DFT results

ωB97M-V/SMD//B3LYP-D4 with no outer waters gives [Fe(C<sub>6</sub>H<sub>6</sub>NO<sub>6</sub>)(H<sub>2</sub>O)<sub>2</sub>] (solvent: water) (distorted octahedral, sextet, ligand bound by 1 amine N and 3 carboxyl O; ligand, in any protonation state: nitrilotriacetate) a Fe IAO atomic charge of 1.89 e, an intrinsic atomic orbital charge on the nitrilotriacetate ligand of -2.13 e, a mean q<sub>IAO</sub> per H₂O ligand of 0.12 e, a maximum hydrogen IAO charge of 0.450 e and a spin population ρ<sub>s</sub>(Fe) of 4.29.